Relaxed structures from a DFT study of O on C's site next to Sn on C's site in C (Fd-3m)

They can include metastable forms, forms that only their symmetry keeps from distorting, and reference structures, such as a clean host or a free molecule. Many lattices were held, and may come from another functional. Learned potentials proposed many of the starting structures, and made any amorphous part.

A supercell with the defect (94 C, 1 O and 1 Sn atoms), relaxed in r2SCAN:
96
Lattice="-7.1196 3.5598 3.5598 -7.1196 -5.3397 1.7799 0 1.7799 8.8994" pbc="T T T"
C -4.026 -2.244 1.343
C -2.262 -0.438 1.342
C -6.692 -4.909 2.217
C -4.914 -3.204 2.184
C -3.151 -1.344 2.243
C -1.364 0.429 2.225
C -4.881 0.525 2.174
C -7.604 -4.047 3.112
C -5.826 -2.441 3.071
C -7.533 -0.445 3.133
C -3.953 -0.218 3.072
C -5.789 1.383 3.101
C -2.19 1.377 3.105
C -6.718 -3.198 3.987
C -10.227 -3.104 3.98
C -8.44 -1.333 3.992
O -4.95 -0.642 3.953
C -6.72 0.539 4.009
C -3.059 0.54 4.007
C -8.487 2.245 4.012
C -4.893 2.247 3.998
Sn -4.242 -2.229 4.653
C -11.113 -2.241 4.859
C -7.541 -2.226 4.871
C -9.33 -0.454 4.873
C -2.193 -0.397 4.91
C -5.823 -0.204 4.946
C -7.585 1.38 4.878
C -3.986 1.392 4.908
C -5.792 3.115 4.892
C -10.22 -1.391 5.731
C -8.426 0.454 5.741
C -8.424 -3.101 5.779
C -6.645 -1.326 5.757
C -4.892 0.543 5.843
C -1.316 0.472 5.79
C -6.691 2.24 5.791
C -3.101 2.246 5.792
C -3.033 -1.19 5.874
C -11.085 -0.545 6.592
C -9.304 1.299 6.629
C -7.56 -4 6.685
C -9.317 -2.232 6.661
C -5.826 -2.243 6.723
C -7.539 -0.436 6.657
C -3.992 -0.39 6.712
C -2.222 1.347 6.685
C -5.787 1.38 6.71
C -7.599 3.091 6.683
C -10.063 0.248 7.368
C -6.703 -3.109 7.599
C -12.019 -1.366 7.566
C -8.414 -1.363 7.559
C -4.896 -1.329 7.572
C -6.67 0.451 7.57
C -3.122 0.476 7.597
C -8.466 2.207 7.568
C -4.9 2.24 7.59
C -6.725 3.946 7.579
C -9.303 -0.486 8.425
C -11.122 -2.224 8.461
C -7.566 -2.238 8.468
C -12.985 -0.541 8.493
C -5.785 -0.445 8.46
C -7.566 1.328 8.463
C -4.007 1.348 8.475
C -0.464 1.34 8.455
C -5.792 3.099 8.475
C -10.242 -1.334 9.336
C -6.677 -1.343 9.345
C -8.457 0.444 9.339
C -3.132 2.239 9.347
C -8.469 -3.104 9.354
C -4.898 0.441 9.357
C -6.675 2.209 9.365
C -12.214 0.264 9.518
C -5.785 -2.269 10.198
C -9.354 -2.219 10.233
C -7.559 -0.445 10.24
C -9.333 1.36 10.24
C -7.557 3.116 10.242
C -4.003 3.144 10.208
C -11.149 -0.471 10.256
C -5.765 1.322 10.258
C -12.017 -1.348 11.135
C -8.464 -1.338 11.12
C -10.243 0.458 11.113
C -8.435 2.22 11.141
C -6.686 4.021 11.122
C -6.635 0.404 11.165
C -12.906 -0.448 12.007
C -9.338 -0.433 11.997
C -11.125 1.338 12.008
C -9.347 3.12 12.024
C -12.019 0.426 12.879
C -10.236 2.223 12.905

A supercell with the defect (94 C, 1 O and 1 Sn atoms), relaxed in HSE06:
96
Lattice="-7.1196 3.5598 3.5598 -7.1196 -5.3397 1.7799 0 1.7799 8.8994" pbc="T T T"
C -4.026 -2.244 1.344
C -2.262 -0.439 1.343
C -6.692 -4.909 2.217
C -4.913 -3.205 2.183
C -3.152 -1.343 2.244
C -1.364 0.428 2.226
C -4.883 0.524 2.175
C -7.605 -4.047 3.112
C -5.825 -2.44 3.072
C -7.533 -0.445 3.133
C -3.957 -0.219 3.076
C -5.789 1.382 3.101
C -2.19 1.377 3.105
C -6.718 -3.199 3.989
C -10.226 -3.104 3.98
C -8.44 -1.334 3.992
O -4.944 -0.641 3.96
C -6.719 0.539 4.007
C -3.059 0.541 4.008
C -8.487 2.245 4.012
C -4.893 2.247 3.997
Sn -4.241 -2.232 4.655
C -11.113 -2.241 4.858
C -7.541 -2.226 4.871
C -9.33 -0.454 4.873
C -2.193 -0.395 4.909
C -5.82 -0.206 4.942
C -7.585 1.38 4.878
C -3.986 1.392 4.908
C -5.792 3.115 4.892
C -10.219 -1.392 5.731
C -8.425 0.454 5.741
C -8.424 -3.1 5.779
C -6.644 -1.325 5.756
C -4.891 0.544 5.843
C -1.316 0.472 5.791
C -6.691 2.239 5.791
C -3.101 2.247 5.792
C -3.033 -1.189 5.874
C -11.087 -0.545 6.591
C -9.304 1.301 6.628
C -7.559 -3.999 6.684
C -9.317 -2.232 6.661
C -5.827 -2.241 6.723
C -7.54 -0.436 6.656
C -3.993 -0.389 6.713
C -2.223 1.348 6.685
C -5.788 1.38 6.71
C -7.6 3.091 6.682
C -10.063 0.247 7.366
C -6.703 -3.109 7.598
C -12.019 -1.365 7.566
C -8.414 -1.363 7.558
C -4.896 -1.329 7.571
C -6.67 0.451 7.57
C -3.121 0.476 7.597
C -8.467 2.207 7.568
C -4.9 2.24 7.59
C -6.725 3.945 7.579
C -9.302 -0.486 8.426
C -11.122 -2.224 8.461
C -7.566 -2.237 8.468
C -12.986 -0.541 8.491
C -5.785 -0.445 8.46
C -7.566 1.328 8.462
C -4.007 1.348 8.475
C -0.464 1.34 8.455
C -5.793 3.099 8.475
C -10.241 -1.333 9.337
C -6.677 -1.343 9.345
C -8.457 0.444 9.339
C -3.132 2.239 9.347
C -8.469 -3.104 9.354
C -4.898 0.441 9.357
C -6.675 2.209 9.365
C -12.216 0.263 9.518
C -5.786 -2.269 10.198
C -9.354 -2.219 10.233
C -7.559 -0.445 10.241
C -9.333 1.36 10.241
C -7.557 3.117 10.241
C -4.003 3.143 10.209
C -11.148 -0.472 10.257
C -5.766 1.323 10.258
C -12.017 -1.348 11.135
C -8.464 -1.338 11.121
C -10.243 0.458 11.113
C -8.435 2.221 11.141
C -6.686 4.021 11.122
C -6.635 0.404 11.164
C -12.906 -0.448 12.007
C -9.339 -0.433 11.997
C -11.125 1.338 12.008
C -9.347 3.119 12.024
C -12.018 0.426 12.878
C -10.236 2.223 12.905

A supercell with the defect (94 C, 1 O and 1 Sn atoms), relaxed in PBEsol:
96
Lattice="-7.1196 3.5598 3.5598 -7.1196 -5.3397 1.7799 0 1.7799 8.8994" pbc="T T T"
C -4.025 -2.244 1.344
C -2.264 -0.439 1.343
C -6.692 -4.909 2.217
C -4.912 -3.203 2.184
C -3.153 -1.343 2.245
C -1.365 0.428 2.226
C -4.882 0.526 2.173
C -7.605 -4.047 3.112
C -5.83 -2.442 3.066
C -7.532 -0.445 3.133
C -3.953 -0.22 3.072
C -5.789 1.382 3.101
C -2.19 1.377 3.104
O -4.965 -0.649 3.938
C -6.717 -3.198 3.99
C -10.226 -3.104 3.98
C -8.439 -1.334 3.993
C -6.721 0.541 4.008
C -3.06 0.538 4.01
C -8.489 2.246 4.012
C -4.893 2.246 3.998
Sn -4.236 -2.229 4.66
C -11.113 -2.242 4.858
C -7.539 -2.225 4.872
C -9.329 -0.454 4.873
C -2.192 -0.396 4.909
C -5.823 -0.206 4.945
C -7.586 1.382 4.879
C -3.986 1.391 4.908
C -5.792 3.116 4.892
C -10.219 -1.392 5.731
C -8.425 0.454 5.741
C -8.423 -3.1 5.779
C -6.642 -1.325 5.755
C -4.889 0.542 5.842
C -1.315 0.473 5.791
C -6.691 2.24 5.791
C -3.1 2.247 5.793
C -3.03 -1.187 5.877
C -11.087 -0.545 6.593
C -9.305 1.301 6.628
C -7.559 -3.999 6.684
C -9.317 -2.232 6.661
C -5.827 -2.24 6.724
C -7.539 -0.436 6.657
C -3.993 -0.389 6.713
C -2.222 1.348 6.685
C -5.788 1.38 6.71
C -7.6 3.09 6.682
C -10.061 0.244 7.366
C -6.703 -3.109 7.599
C -12.019 -1.364 7.566
C -8.413 -1.363 7.558
C -4.896 -1.329 7.571
C -6.671 0.451 7.57
C -3.121 0.477 7.598
C -8.468 2.206 7.569
C -4.9 2.24 7.59
C -6.726 3.945 7.58
C -9.302 -0.486 8.427
C -11.122 -2.223 8.461
C -7.566 -2.237 8.469
C -12.985 -0.541 8.491
C -5.785 -0.445 8.46
C -7.566 1.328 8.463
C -4.007 1.349 8.476
C -0.464 1.341 8.455
C -5.793 3.099 8.475
C -10.241 -1.333 9.337
C -6.677 -1.342 9.345
C -8.458 0.444 9.34
C -3.132 2.239 9.347
C -8.469 -3.104 9.355
C -4.898 0.441 9.357
C -6.675 2.209 9.365
C -12.218 0.261 9.521
C -5.785 -2.269 10.197
C -9.354 -2.219 10.234
C -7.559 -0.444 10.24
C -9.332 1.36 10.241
C -7.557 3.117 10.242
C -4.002 3.145 10.208
C -11.146 -0.471 10.257
C -5.766 1.323 10.258
C -12.018 -1.348 11.134
C -8.464 -1.338 11.121
C -10.243 0.458 11.113
C -8.435 2.221 11.142
C -6.686 4.022 11.122
C -6.636 0.404 11.164
C -12.906 -0.448 12.006
C -9.338 -0.433 11.997
C -11.125 1.338 12.008
C -9.347 3.119 12.024
C -12.018 0.426 12.878
C -10.236 2.223 12.906

A supercell with the defect (94 C, 1 O and 1 Sn atoms), relaxed in RPBE:
96
Lattice="-7.1196 3.5598 3.5598 -7.1196 -5.3397 1.7799 0 1.7799 8.8994" pbc="T T T"
C -4.026 -2.244 1.344
C -2.263 -0.439 1.342
C -6.692 -4.909 2.217
C -4.912 -3.203 2.184
C -3.152 -1.343 2.245
C -1.365 0.428 2.225
C -4.882 0.526 2.172
C -7.605 -4.047 3.112
C -5.83 -2.442 3.066
C -7.533 -0.445 3.133
C -3.949 -0.22 3.069
C -5.789 1.382 3.101
C -2.19 1.377 3.104
O -4.969 -0.65 3.935
C -6.717 -3.197 3.989
C -10.226 -3.104 3.98
C -8.439 -1.333 3.993
C -6.722 0.541 4.008
C -3.059 0.538 4.01
C -8.488 2.246 4.012
C -4.893 2.246 3.998
Sn -4.238 -2.229 4.658
C -11.113 -2.242 4.858
C -7.539 -2.225 4.872
C -9.33 -0.454 4.873
C -2.192 -0.396 4.91
C -5.827 -0.206 4.95
C -7.586 1.382 4.879
C -3.986 1.39 4.908
C -5.792 3.116 4.892
C -10.219 -1.392 5.731
C -8.425 0.454 5.741
C -8.423 -3.1 5.779
C -6.643 -1.325 5.756
C -4.889 0.541 5.843
C -1.315 0.472 5.792
C -6.691 2.24 5.791
C -3.1 2.246 5.793
C -3.03 -1.188 5.877
C -11.087 -0.545 6.593
C -9.304 1.301 6.629
C -7.559 -3.999 6.684
C -9.317 -2.232 6.661
C -5.827 -2.24 6.724
C -7.539 -0.436 6.657
C -3.993 -0.39 6.713
C -2.222 1.348 6.686
C -5.788 1.38 6.71
C -7.6 3.09 6.683
C -10.059 0.244 7.366
C -6.703 -3.109 7.599
C -12.019 -1.364 7.566
C -8.413 -1.363 7.558
C -4.896 -1.329 7.571
C -6.671 0.451 7.571
C -3.121 0.476 7.598
C -8.467 2.207 7.569
C -4.9 2.24 7.59
C -6.726 3.945 7.58
C -9.302 -0.486 8.427
C -11.122 -2.223 8.461
C -7.566 -2.237 8.469
C -12.984 -0.541 8.491
C -5.785 -0.445 8.46
C -7.566 1.328 8.463
C -4.007 1.348 8.476
C -0.464 1.341 8.455
C -5.793 3.099 8.475
C -10.241 -1.333 9.337
C -6.677 -1.342 9.345
C -8.458 0.444 9.34
C -3.132 2.239 9.347
C -8.469 -3.104 9.355
C -4.897 0.441 9.357
C -6.675 2.209 9.365
C -12.217 0.261 9.522
C -5.785 -2.269 10.197
C -9.354 -2.219 10.234
C -7.559 -0.444 10.24
C -9.333 1.359 10.241
C -7.557 3.117 10.242
C -4.002 3.145 10.207
C -11.146 -0.471 10.257
C -5.766 1.323 10.258
C -12.017 -1.348 11.134
C -8.464 -1.338 11.121
C -10.243 0.458 11.113
C -8.435 2.221 11.142
C -6.686 4.022 11.122
C -6.636 0.404 11.164
C -12.906 -0.448 12.007
C -9.337 -0.433 11.997
C -11.125 1.338 12.008
C -9.347 3.12 12.024
C -12.018 0.426 12.878
C -10.236 2.223 12.906
